{"formula": "bixbyite indium oxide", "case": "vanadium dopant on an indium site, charge +1, spin 1/2, on the In site with 6 O at a mean 2.19 Å, about C2 symmetry, nucleus: In with 6 O at 2.15 to 2.35 Å, 3.37 Å from the atom with the most spin, mean of 2 alike", "xc": "HSE", "remark": "the isotropic part lacks core polarization", "indium-115 isotropic HFC constant [MHz]": 40.1, "anisotropic ¹¹⁵In hyperfine interaction constant b (A∥ = a + 2b) [MHz]": 0.81}